Calculated properties

Crystal, Symmetry, Case, Theory, Result, measured
AlGa₄In₂O₁₂Sc, P1, -, SevenNet-0 (machine-learned potential), bulk modulus 139 GPa, -
wurtzite GaN, P6₃mc, "Al-on-Ga substitution, 1 in 24", DFT-PBEsol, calculated widest gap near the Fermi level 1.965 eV; calculated gap between filled and empty levels 1.965 eV, "undoped GaN (2H, P63mc): band gap = 3.39 eV (direct)"